r2SCAN predicts that Pb substituting for In in ZrAuIn (space group F-43m) (1 in 8) has a unit-cell parameter a of 6.482 Å, an average distance from the dopant site to its 4 nearest neighbors of 2.851 Å and a change in average atomic volume of 0.684 %.

r2SCAN gives a tantalum atom occupying a scandium lattice site in Ga<sub>2</sub>LaSc<sub>2</sub> (space group I4/mmm, no. 139) (1 out of 10) a unit-cell parameter a of 4.407 Å, a c of 12.28 Å, an average distance from the dopant site to its 8 nearest neighbors of 2.902 Å and a change in average atomic volume of -1.517 %.

r2SCAN predicts that P_S in orthorhombic Hg3SSeTe (space group Imm2) (1 in 5) has a unit-cell parameter a of 4.406 Å, a unit-cell edge length b of 4.401 Å, a c of 18.61 Å, an average distance from the dopant site to its 4 nearest neighbors of 2.477 Å and a change in average atomic volume of -0.538 %.

r2SCAN gives a silicon atom occupying an aluminum lattice site (next to 9 Al and 3 Ga) in Ag<sub>3</sub>Al<sub>6</sub>Ga<sub>2</sub> (space group R-3m, no. 166) (1 out of 24) a unit-cell parameter a of 2.920 Å, a c of 73.31 Å, an average distance from the dopant site to its 12 nearest neighbors of 2.867 Å and a change in average atomic volume of -0.186 %.